{"formula": "tungsten(IV) sulfide", "sg": "P6_3/mmc, hexagonal", "case": "Ga incorporated on the W sublattice, dopant: Ga, 12.5%", "xc": "PBE+D3(BJ)", "unit-cell edge length a [Å]": 3.199, "lattice constant c [Å]": 11.99, "average bond length at the dopant site (6 nearest neighbors) [Å]": 2.438, "volume change per atom [%]": 1.695}
{"formula": "(010)-oriented NbWO4 surface", "sg": "Cmmm, orthorhombic", "case": "thickness t = 10.5 Å", "xc": "DFT (PBEsol)", "work function φ [eV]": 4.64}